Simulation summary

C15H11ClN4 (space group P-1) | r²SCAN+rVV10 | nearest-neighbour bond length d(H–N): 1.03 Å | nearest-neighbour bond length d(C–H): 1.08 Å | nearest-neighbour bond length d(C–N): 1.29 Å | closest C–C contact distance: 1.37 Å | nearest-neighbour bond length d(C–Cl): 1.74 Å
GaIn5Zr6 (space group Immm, no. 71) | r²SCAN | imaginary part of the dielectric constant due to interband transitions at 3 eV: 16 | imaginary part of the dielectric constant due to interband transitions at 5 eV: 13
B2 IrY | r²SCAN | bare Drude plasma energy: 3.66 eV | position of the lowest plasmon resonance: 11.23 eV | quasi-static Q_LSPR (−ε1/ε2) at 633 nm: 1.0 | solar-weighted absorptance of an optically thick sample: 35 % | visible light transmittance of a 10 nm film: 48 % | average imaginary part of the interband relative permittivity (800–2500 nm): 60
Hg2TlRbF8 (space group P2/m, no. 10) | r²SCAN | E above hull: 45 meV atom⁻¹ | cohesive energy of the solid: 2.86 eV atom⁻¹ | ρ: 7.06 g/cc | formation energy E_f calculated with spin–orbit coupling (SOC): -1.943 eV atom⁻¹
B2 ScAg (space group Pm-3m) | r²SCAN (remark: metallic, and in good metals electrons carry most of the heat) | electronic heat conductivity λe at 300 K by the Wiedemann–Franz–Lorenz law: 36 W/mK | B/G ratio: 2.64 | longitudinal sound velocity: 4.59 km s⁻¹ | shear sound velocity: 2.30 km s⁻¹ | Debye velocity: 2.58 km s⁻¹ | θD: 284 K | theoretical minimum κL: 0.70 W/mK
Hf4Cu3SrO12 (space group Im-3, no. 204) | r²SCAN | total magnetic moment per atom: 0.00 μB/atom
Ru11RhBa20O48 (space group Pm, no. 6) | r²SCAN | magnetic polarization J: 0.030 T | spin polarization at the Fermi level: 40 %
Ga2PtRu (space group P4/mmm, no. 123) | r²SCAN | average Ru Bader charge: -0.58 e | average Pt Bader charge: -0.87 e | average Ga Bader charge: 0.72 e